First-principles data

With r2SCAN, we obtain for VMo3As (P4/nmm) an energy of formation of -0.16 eV/atom.